Calculated properties

Y2PTe [R-3m]
functional: hybrid DFT (HSE06)
density of states N(E) averaged over approximately E$_F$ ± 0.4 eV: 0.305 states/eV per atom
G$_{Hill}$: 50.11 GPa
E$_{Hill}$: 123.5 GPa
elastic constant C$_{11}$: 141.6 GPa
elastic constant C$_{12}$: 37.59 GPa
elastic constant C$_{13}$: 51.51 GPa

orthorhombic AgCsSe$_4$(001) surface [P2$_1$2$_1$2$_1$], 13.9 Å slab
functional: DFT-PBEsol
mean nearest-neighbor separation: 2.616 Å
film thickness (nucleus to nucleus): 11.71 Å
minimum interatomic distance: 2.381 Å

rhombohedral K$_4$N$_6$O$_{12}$Ru [R$\bar{3}$], neutral V$_\text{O}$ (4-fold site), 46-atom simulation cell
functional: HSEsol
calculated maximum bandgap in the neighbourhood of the Fermi energy: 2.530 eV
calculated HOMO-LUMO gap: 2.530 eV

monoclinic AgCl$_3$Na$_2$ [C2/m], Zn$_\text{Ag}$, on 1 of 5 sublattice sites
functional: hybrid DFT (HSE06)
calculated maximum bandgap in the neighbourhood of the Fermi energy: 2.312 eV
calculated HOMO-LUMO gap: 0.950 eV
total spin moment m$_s$ of the cell: 1 Bohr magnetons
maximum local spin moment: 0.410 Bohr magnetons

monoclinic Na$_2$SbScTe$_4$ [P2/m], Ti$_\text{Sb}$, on 1 of 4 sublattice sites
functional: DFT (r2SCAN)
a: 7.464 Å
b: 4.292 Å
cell length c: 7.867 Å
average bond length at the dopant site (6 nearest neighbors): 2.890 Å
ΔV/V (per-atom volumes): -1.817 %

BiSeBr, neutral Se vacancy in a sheet, 36-atom cell
functional: DFT (r2SCAN)
remark: doubtful
CBM depth below vacuum: 4.46 eV

Rb2TcBr2I4 [C2/m], (110) surface, 12.3 Å film
functional: HISS
workfunction: 6.09 eV

Zr2TaSe6 [R-3], sheet, 1 layer
functional: r²SCAN+D3(BJ)
workfunction: 5.06 eV

cubic Ba$_2$O$_6$SnTi [Fm$\bar{3}$m]
functional: DFT-PBEsol
bulk modulus: 166 GPa

9R-BaO$_3$Ru, Lu$_\text{Ru}$ (site 1 of 2), on 1 of 6 sublattice sites
functional: DFT-PBEsol
density of states N(E) averaged over approximately E$_F$ ± 0.4 eV: 0.582 states/eV per atom

orthorhombic Au$_2$Ba$_5$Ga [Fmmm], Cu$_\text{Au}$, on 1 of 8 sublattice sites
functional: hybrid DFT (HSE06)
remark: doubtful: it includes the strain energy of another functional's geometry
substitution energy E$_{sub}$: 1.43 eV

Sr3HfFe2O9 [P-3m1]
functional: SCAN+rVV10
density of states N(E) averaged over approximately E$_F$ ± 0.4 eV: 0.091 states/eV per atom
electron spin polarization in an energy window around E$_F$: 66.16 %
maximum local spin moment: 3.434 Bohr magnetons